Q: What does r2SCAN give for Cr4Al11 [P-1, no. 2]?
A: The formation enthalpy is -0.12 eV/atom.

Q: What does r2SCAN give for Y2Ir4CuSi3 [P-4m2]?
A: The Y 4d projected DOS at the Fermi level (states/eV per Y atom) is 0.70, the Ir 5d projected DOS at the Fermi level (states/eV per Ir atom) is 0.41, the Cu 3d projected DOS at the Fermi level (states/eV per Cu atom) is 0.20 and the Si 3p projected DOS at the Fermi level (states/eV per Si atom) is 0.42.